[SOGGA] Sc3Ir2Cu (space group P4/mmm), neutral Sc-on-Ir antisite, 24-atom cell: N(E) within ~0.4 eV of EF = 0.646 states/eV per atom
[AM05] Sc4PdNi2Cu (space group No. 166), neutral vacancy on the palladium sublattice, supercell size: 32 atoms, reference: pure elements (remark: doubtful: it includes the strain energy of another functional's geometry): formation energy = 2.29 eV
[DFT-PBEsol] LaRu2P2(101) surface (space group No. 139), 7.5 Å thick: average nearest-neighbour interatomic distance = 2.447 angstrom, geometric slab thickness excluding atomic radii = 6.402 angstrom, shortest interatomic distance d_min = 2.255 angstrom
[DFT-PBEsol] Ti2NbAl5 (space group No. 139): average volume per atom = 15.7 Å³/atom
[PET-MAD-S 1.6 (machine-learned potential)] Hf2CSe MAX phase(11-20) surface, 8.5 Å thick: specific surface energy = 2.18 J m-2
[DFT-r2SCAN] Hf2S2TeSe (space group No. 44): heat of formation = -1.52 eV per atom
[DFT (LDA)] MgHg2Zn2Te5 (space group No. 8), neutral vacancy on the zinc sublattice (site 2 of 2), supercell size: 30 atoms, reference: pure elements (remark: doubtful: it includes the strain energy of another functional's geometry): formation energy = 2.12 eV
[DFT-PBEsol] β-HgS (space group No. 216), mercury-site titanium, 1/27 substitution (remark: doubtful: the moment doesn't fit the electron count, so bands are partly filled on this k-mesh): computed energy gap between occupied and unoccupied states = 0.000 eV